Simulation summary

ScAgGa in #187 / PBEsol / elastic modulus C33: 118.9 GPa / elastic modulus C44: 45.57 GPa / Hill-averaged Poisson ratio: 0.273
Ti4Nb4Si5Ge3 in #6, neutral Nb vacancy (next to 4 Ge, 2 Nb, 4 Si and 2 Ti), simulation box of 32 atoms / r2SCAN / average outward relaxation of the first-neighbor shell around the defect: -0.053 Å / maximum atomic displacement in the host lattice: 0.374 Å
AcOCl in #129, (100)-oriented surface, 8.4 Å thick / optPBE-vdW / CBM depth below vacuum: 2.07 eV
CaV3O8 in #12, (110)-oriented surface, 9.3 Å thick / LDA+U (remark: doubtful: it includes the strain energy of another functional's geometry) / surface energy: 1.25 J m-2
Sr4PbS5 in #139, (100)-oriented surface, 8.4 Å thick / HISS / calculated direct band gap: 2.900 eV
AgCd2TlS4 in #121 / MACE-MPA-0 (machine-learned potential) / compression modulus: 46 GPa
Sr2Au3Ga in #25 / r2SCAN / compression modulus: 55 GPa
AgF2H in #166, neutral F vacancy, simulation box of 32 atoms / WC (remark: doubtful: the moment doesn't fit the electron count, so bands are partly filled on this k-mesh) / total spin moment per cell: 0.545 Bohr magnetons / largest local magnetic moment (spin contribution): 0.055 Bohr magnetons
RbGeSbBr6 in #149 / PBEsol (remark: without LO-TO splitting) / highest optical phonon frequency at Γ: 190 cm⁻¹
Ga2Al3PAs4 in #160, Be substituting for Al (site 2 of 3), on 1 of 21 sublattice sites / HSE06 (remark: doubtful: it includes the strain energy of another functional's geometry) / substitutional energy: 1.69 eV
Ga4Se3S in Cm, sheet, 2 layers / HSE06@PBE / calculated E_gap: 2.48 eV
Y2PtSi in #11, (001)-oriented surface, 7.3 Å thick / PBEsol (remark: doubtful) / electron work function: 2.56 eV
Au8ZnAl2 in #2, (001)-oriented surface, 13.2 Å thick / HSE06 (remark: doubtful: it includes the strain energy of another functional's geometry) / surface energy: 0.97 J m-2
Hf3ZrO in #1, neutral Zr vacancy (13-fold site), simulation box of 30 atoms / HSE06 / density of states N(E) averaged over approximately E_F ± 0.4 eV: 0.473 states/eV per atom
In2HfCl2Br4 in #12, (110)-oriented surface, 11.7 Å thick / optB88-vdW / CBM depth below vacuum: 3.98 eV
Pd8AuZn2 in #12, (001)-oriented surface, 5.9 Å thick / PBEsol / density of states N(E) averaged over approximately E_F ± 0.2 eV: 0.807 states/eV per atom
Sr2VN3 in #15, (001)-oriented surface, 12.2 Å thick / PBEsol / E_vac − E_VBM: 3.96 eV
hexagonal HfB2, Cr substituting for Hf, on 1 of 8 sublattice sites / r2SCAN (remark: doubtful) / substitutional energy: 3.49 eV
Ca5Cu2Cd in #140 / r2SCAN / unit cell dimension a: 7.885 Å / c-axis lattice parameter: 14.76 Å
Ga4P3Sb in Cm, (010) surface, 7.9 Å film / vdW-DF3-opt1 (remark: doubtful: it includes the strain energy of another functional's geometry) / surface energy: 0.77 J m-2
HfS in #109, (100)-oriented surface, 11.8 Å thick / r2SCAN+SOC (remark: doubtful: it includes the strain energy of another functional's geometry) / surface energy: 1.74 J m-2
MnAsS4 in #12 / r2SCAN+rVV10 / crystallographic density D_x: 3.724 g cm⁻³ / average nearest-neighbor distance: 2.338 Å / mean S–neighbor distance (3 nearest neighbors): 2.379 Å
Cd3Hg2SeTe4 in #8 / PBEsol / atomic volume: 33.1 Å³/atom
Li17CoO18 in #8, pair in the close arrangement / Hartree-Fock / total spin moment per cell: 4 Bohr magnetons / largest local magnetic moment (spin contribution): 2.008 Bohr magnetons
SrTa4O11 in #182, Te substituting for Ta (site 2 of 2), on 1 of 8 sublattice sites / MS0 (remark: doubtful) / calculated largest energy gap near the Fermi level: 1.378 eV
In4TeS3 in #6, Sb substituting for Te, on 1 of 4 sublattice sites / r2SCAN+SOC (remark: doubtful: it includes the strain energy of another functional's geometry) / substitutional energy: 1.54 eV
Ti9InAl2 in #123, neutral Al vacancy, 24-atom host supercell, chemical potentials taken from the elemental phases / PBEsol / ΔE_f: 3.69 eV
MnGaB in #65, (110)-oriented surface, 11.1 Å thick / HSE06 / electron work function: 4.44 eV
KNaZnSe2 in C2/c, (001) surface, 8.1 Å film / HSE12s / CBM depth below vacuum: 2.40 eV
FePt2 in I41/amd / r2SCAN / net spin moment: 1.34 μ_B/atom
Ti4TaN4 in I4/m, (100) surface, 6.6 Å film / WC / electron work function: 2.66 eV
CrO2F2 in #14, vanadium substituting for Cr, on 1 of 8 sublattice sites / optB88-vdW / total spin moment per cell: 1 Bohr magnetons / largest local magnetic moment (spin contribution): 0.623 Bohr magnetons